[r²SCAN+rVV10] RuBa2H6 [Fm-3m]: bulk modulus K = 46 GPa
[r²SCAN+rVV10] TaSrN2 [P2_1/m]: bulk modulus K = 124 GPa